DFT results

MS-PBEl run on SrPdCu₄ in P6̄m2 (remark: doubtful: it includes the strain energy of another functional's geometry) finished: formation energy = -0.17 eV per atom
LDA run on LaIrGa₃ in I4mm finished: formation energy = -0.68 eV per atom
r2SCAN+rVV10 run on WAgNi4 in F-43m finished: formation energy = 0.18 eV per atom
r2SCAN+rVV10 run on Pb₂LaNbO₆ in I4/m finished: formation energy = -2.44 eV per atom